DFT results

HSE06 predicts that rhombohedral ScInSe2 [No. 166] has a net magnetic moment μ of 0.00 μB per atom.

r2SCAN predicts that Sc2TiN3 [I4/mmm] has a bulk modulus of 235 GPa.

r2SCAN gives monoclinic AgW23N48 [No. 5] a formation enthalpy of -0.15 eV atom⁻¹.

HSE06 gives rhombohedral magnesium indium telluride (MgIn2Te4) [No. 166] a calculated VBM–CBM gap of 0.87 eV.

r2SCAN gives monoclinic NaBiO2 [No. 15] a lowest formation energy of an AB + BA antisite defect pair of 0.83 eV.

r2SCAN gives EuPd3O4 [Pm-3n] a volume per atom of 12.5 Å³/atom.

PBEsol predicts that the (221) surface of triclinic Pd13Al2 [No. 2] has an E_vac − EF of 5.19 eV.

r2SCAN+rVV10 gives triclinic Bi7NbAs8S24 [No. 1] a net magnetic moment μ of 0.00 μB per atom.

r2SCAN+rVV10 predicts that the (107) surface of tetragonal Tl2MnCl4 [No. 139] has a surface energy of 0.32 J/m2.

r2SCAN gives a neutral S vacancy in Ta2Ni3S8 [Pbam] a M_tot(with vacancy) − M_tot(pristine) of 0.00 Bohr magnetons.

r2SCAN+rVV10 predicts that monoclinic Tl2Zn3F8 [No. 12] has a bulk modulus of 47 GPa.

the study of a defect (r2SCAN+rVV10, against HSE06's band edges) predicts that interstitial Al in ReTe2 [P-1] has a ΔEf of the defect at midgap under optimal growth conditions for its formation of 2.52 eV and an interstitial formation energy at mid-gap (elemental reference) of 1.58 eV.